First-principles data

4H-BaCrO₃ in P6₃/mmc by r²SCAN+U → Cr–O nearest-neighbor distance 1.93 Å, Ba–O nearest-neighbor distance 2.83 Å
Zr5Fe4Cu in P4/mmm by r²SCAN → Zr–Fe nearest-neighbor distance 2.74 Å, Zr–Cu nearest-neighbor distance 2.84 Å
Cs₃In₂I₅Br₂ in I4/mmm by r²SCAN+rVV10 → In–Br nearest-neighbor distance 2.83 Å, In–I nearest-neighbor distance 2.99 Å, Cs–Br nearest-neighbor distance 3.52 Å, Cs–I nearest-neighbor distance 3.94 Å
Ru₂IrGa₃ in P4/mmm by r²SCAN → Ru–Ga nearest-neighbor distance 2.57 Å, Ir–Ga nearest-neighbor distance 2.63 Å